DFT results

low-density a-InGaZnO4 model with ρ = 4.75 g·cm⁻³, In atom (neighbours O at 2.01, 2.05, 2.09 and 2.10 Å; nearest metal In at 3.22 Å; 2.15 Å from the defect) at an O vacancy (charge +2; the missing O was bonded to 2 In and 1 Ga; nearest metals In at 2.1 Å, In at 2.3 Å, Ga at 2.7 Å, Ga at 3.3 Å and Ga at 3.9 Å)
functional: LAK on r²SCAN geometries
remark: such values missed their lab check, which had only other elements; a learned potential made the glass
¹¹⁵In quadrupolar coupling constant C_Q: 228 MHz
quadrupolar asymmetry parameter ηQ: 0.72